Computed values

HSE06 ΔSCF on r2SCAN geometries gives an O vacancy defect (Vac(O)) in rutile SnO2 (charge +2, atom: Sn with 5 O at 1.97 to 2.05 Å, 2.3 Å from the defect) (remark: such values missed their lab check, which had only other elements) a Sn 3d BE shift vs. pristine crystal of 1.21 eV. r2SCAN ΔSCF predicts that Sb on Si's site next to Sn on Si's site in diamond cubic Si [Fd-3m] (charge +1, atom: Sn with 3 Si at 2.52 Å and 1 Sb at 2.74 Å, part of the defect) (remark: such values missed their lab check, which had only other elements; one k-point can split like atoms by about 0.3 eV) has a ΔEB(Sn 3d) relative to Sn_Si (q = 0) of 0.57 eV, an initial-state term of ΔEB(Sn 3d) (reference: Sn on the Si site, defect charge 0) of 0.58 eV and a final-state screening term in ΔEB(Sn 3d) relative to Sn_Si(q = 0) of -0.01 eV. r2SCAN ΔSCF gives a pair made of a Sn atom occupying a Hf lattice site and an O vacancy defect (Sn(Hf)–Vac(O)) in monoclinic HfO2 (charge +2, on the O site with 3 Hf at 2.04 to 2.14 Å, atom: Sn with 6 O at 2.02 to 2.15 Å, part of the defect) (remark: such values missed their lab check, which had only other elements) a ΔEB(Sn 3d) relative to Sn_Hf (q = 0) of 0.62 eV, an initial-state term of ΔEB(Sn 3d) (reference: Sn on the Hf site, defect charge 0) of 0.62 eV and a final-state screening term in ΔEB(Sn 3d) relative to Sn_Hf(q = 0) of 0.00 eV.